Computed values

r²SCAN+rVV10 predicts that the band of the Si-O stretch of O bonded to Al and Si (mixed with the Al-O stretch of O bonded to Al and Si; one mode per cell) at the reacting site after the step O-SiMe3* + AlMe3 → O-AlMe2* + SiMe4 (earlier: SiMe3(NMe2) binds at O-H and loses NMe2 as HNMe2) on α-cristobalite SiO2(101) surface with 4.9 single silanol groups per nm² (1.6 nm² cell) (remark: such values missed their lab check in r2SCAN+rVV10; the product may have lower forms) has a harmonic frequency of 1089 cm⁻¹ and a harmonic wavenumber after deuteration (H → D) of 1091 cm⁻¹.

r²SCAN+rVV10 predicts that the band of the Al-O stretch of O bonded to Al, Ga and In (mixed with the In-O stretch of O bonded to Al, Ga and In; one mode per cell) at the reacting site after the step O-AlMe(OiPr)* + H2O → O-Al(OH)(OiPr)* + CH4 (earlier: AlMe2(OiPr) monomer binds at O-H and loses Me as CH4) on amorphous InGaZnO4 with 6.9 OH per nm² (1.2 nm² cell) (remark: such values missed their lab check in r2SCAN+rVV10; one small patch, and a learned potential made the glass; the product may have lower forms) has a harmonic frequency of 756 cm⁻¹ and a harmonic wavenumber after deuteration (H → D) of 756 cm⁻¹.